Simulation summary

Calculations on the gas-phase dissociative electron attachment e⁻ + MoF5(OH) → MoF5⁻ + OH with B2GP-PLYP-D3(BJ)//ωB97X-D3(BJ) (remark: not checked against measurements) yield a thermochemical threshold energy at 0 K of -0.31 eV.

With PBE0-D3(BJ)//ωB97X-D3(BJ), we obtain for the gas-phase dissociative electron attachment e⁻ + Co(MeCp)H → Co(MeCp)⁻ + H (remark: not checked against measurements) a thermochemical threshold energy at 0 K of 2.21 eV.

With ωB97M-V//ωB97X-D3(BJ), we obtain for the gas-phase dissociative ionization e⁻ + NEtMe → CH3CH2NCH2 + H⁺ + 2 e⁻ (parent molecule: ethylmethylaminyl radical) (remark: not checked against measurements) a thermochemical threshold energy at 0 K of 14.92 eV.

Calculations on the gas-phase dissociative ionization e⁻ + GeMe(NMe2) → Ge(NMe2)⁺ + CH3 + 2 e⁻ with r²SCAN-D4//ωB97X-D3(BJ) (remark: not checked against measurements) yield a thermochemical threshold energy at 0 K of 9.07 eV.

Calculations on the gas-phase dissociative ionization e⁻ + AgCp → Ag + Cp⁺ + 2 e⁻ with B2GP-PLYP-D3(BJ)//ωB97X-D3(BJ) (remark: not checked against measurements) yield a thermochemical threshold energy at 0 K of 9.80 eV.

Calculations on I–F bond cleavage on electron attachment to gas-phase IF giving F⁻ and neutral I with PBE0-D3(BJ)//ωB97X-D3(BJ) (remark: not checked against measurements) yield a thermochemical threshold energy at 0 K of -0.60 eV.

With r²SCAN-D4//ωB97X-D3(BJ), we obtain for the gas-phase electron–SnH₂F₂ collision process yielding the SnHF₂⁺ fragment ion, a neutral H atom and 2 free electrons (remark: not checked against measurements) a thermochemical threshold energy at 0 K of 11.96 eV.

Calculations on the EI fragmentation InF₂(OH) + e⁻ → [OH]⁺ + InF₂ + 2e⁻ (gas phase) with ωB97M-V//ωB97X-D3(BJ) (remark: not checked against measurements) yield a thermochemical threshold energy at 0 K of 16.37 eV.